Computed values

## c-boron nitride, nearest-neighbor Be(B)–Mg(B) pair, charge -1, spin 1/2, about Cs symmetry
DD-PBE0 on HSE06 geometries results
net spin on all the B atoms: -0.01 electrons
net spin on all the Be atoms: 0.00 electrons
net spin on all the Mg atoms: 0.03 electrons
net spin on all the N atoms: 0.97 electrons

## magnesia, nearest-neighbor B(Mg)–B(Mg) pair, charge +1, spin 1/2, about C2 symmetry
PBEsol on HSE06 geometries results
remark: this charge is never the stable one
net spin on all the B atoms: 0.55 electrons
net spin on all the Mg atoms: 0.04 electrons
net spin on all the O atoms: 0.41 electrons

## wurtzite GaN (P63mc), B on Ga's site next to Mn on Ga's site, charge 0, spin 2, about C1 symmetry
DD-PBE0 on HSE06 geometries results
net spin on all the B atoms: 0.01 electrons
net spin on all the Ga atoms: 0.09 electrons
net spin on all the Mn atoms: 3.79 electrons
net spin on all the N atoms: 0.10 electrons

## 3C-SiC (F-43m), B on Si's site next to C on Si's site, 3C polytype, charge 0, spin 1/2, about Cs symmetry
r2SCAN on HSE06 geometries results
net spin on all the B atoms: 0.02 electrons
net spin on all the C atoms: 0.93 electrons
net spin on all the Si atoms: 0.05 electrons